Computed values

| crystal | space group | theory | remark | energy of formation [eV/atom] |
|---|---|---|---|---|
| BaSrPb2O6 (barium strontium lead oxide) | P4/mmm, tetragonal | DFT (LDA) | doubtful: it includes the strain energy of another functional's geometry | -2.02 |
| GaInPSb | Pmm2, orthorhombic | DFT-PBEsol | - | -0.12 |
| Zr2GeSiO8 | Pmmm, orthorhombic | DFT-PBE | - | -2.55 |
| RhCo4Ni intermetallic | P3m1, trigonal | PET-OMat-S (machine-learned potential) | - | 0.06 |
| ZrSnTe4 (zirconium tin telluride) | P2/m, monoclinic | PBE+D3(BJ) | - | -0.46 |
| NbRu3O8 | Cmmm | DFT-PBE | - | -1.48 |
| TaHfSiO6 | Imm2, orthorhombic | DFT-PBEsol | - | -2.64 |
| PbSiGe2 | P3m1, trigonal | DFT-PBEsol | - | 0.26 |
| ordered Hf0.5Ti0.5Ge | Pmmn, orthorhombic | SCAN | doubtful: it includes the strain energy of another functional's geometry | -0.53 |
| PbK2ClF6 | Fm-3m, cubic | DFT (r2SCAN) | - | -2.06 |
| SrNa2GeS4 | I-42m, tetragonal | PET-MAD-S 1.6 (machine-learned potential) | - | -1.38 |
| CsRbPb2Br6 | P4/mmm | LAK | - | -1.62 |